{"formula": "CaLa2CBi", "sg": "P4/mmm", "xc": "DFT (PBEsol)", "mean density of states in a window of roughly ±0.4 eV centred on EF [states/eV per atom]": 0.550, "GH [GPa]": 39.97, "Young's modulus E in the Hill approximation [GPa]": 98.45, "C11 [GPa]": 128.9, "C12 [GPa]": 26.07, "C13 [GPa]": 31.69}
{"formula": "YZn2Al2", "sg": "I4/mmm", "case": "substitutional Ga on the Al site, substituted fraction x = 1/10", "xc": "HSE06 hybrid DFT", "mean density of states in a window of roughly ±0.4 eV centred on EF [states/eV per atom]": 0.221}